Calculated properties

SiH4* → SiH3* + H* on acac-precovered Ru(0001) (1.9 acac/nm²) (1.59 nm² cell, acac: acetylacetonate) was studied in rev-vdW-DF2 (remark: this method missed its lab check on clean surfaces' barriers), where its apparent activation energy relative to the gas-phase reactant equals -2.50 eV. Within B2GP-PLYP-D3(BJ)//ωB97X-D3(BJ), the gas-phase dissociative ionization e⁻ + TaCl3(OiPr) → TaCl3⁺ + OiPr + 2 e⁻ (remark: not checked against measurements) is found to have a thermochemical threshold at 0 K of 12.30 eV.